Computed values

r2SCAN predicts that a dangling bond on an As atom bonded to three Ga, near the HfO2–GaAs(110) interface (1.3 Å into the GaAs from interface 1, the upper (110) face of GaAs against HfO2, total charge 0, reaction: As• + HF → As-F + H) (remark: one path at one site in one model; the released atom ends up bonded, not free; an end point may not be fully relaxed; may include a change elsewhere in the stack; more than one step, with one saddle converged; not checked against measurements) has an energy of the transition state relative to the neutral passivated site alone and a free H atom of -0.19 eV.